Computed values

Zr3AlC2 MAX phase [P6_3/mmc, #194], Au incorporated on the Zr sublattice (Au_Zr) (6-fold site), 1 of 24 replaced / r2SCAN+SOC (remark: doubtful: it includes the strain energy of another functional's geometry) / energy of substitution 6.71 eV
Zr4RuN2 [Cmcm], Hf substituting for Zr (next to 2 N and 2 Ru), 1 in 16 / HSE06 / energy of substitution 0.01 eV
Pd2Ge [I4/mmm], Zn substituting for Ge, 1 in 8 / vdW-DF2 (remark: doubtful: it includes the strain energy of another functional's geometry) / energy of substitution -0.58 eV
In3Ga3S2Te4 [Cm, #8], Zn incorporated on the Ga sublattice (Zn_Ga) (site 2 of 3), 1 of 9 replaced / r2SCAN+SOC (remark: doubtful: it includes the strain energy of another functional's geometry) / energy of substitution 0.75 eV
Na5NpO6 [C2/m, #12], Cl incorporated on the O sublattice (Cl_O) (site 1 of 2), 1 of 18 replaced / r2SCAN / energy of substitution 0.12 eV
L21 ScNi2Al, Zn incorporated on the Ni sublattice (Zn_Ni), 1 of 16 replaced / HSE06 / energy of substitution 0.63 eV
NbPt6In [P4/mmm], W substituting for Nb, 1 in 4 / HSE06 / energy of substitution 2.52 eV
Sn2Si6C7Ge [Cm, #8], N incorporated on the C sublattice (N_C) (site 2 of 7), 1 of 14 replaced / r2SCAN+SOC (remark: doubtful: it includes the strain energy of another functional's geometry) / energy of substitution -0.02 eV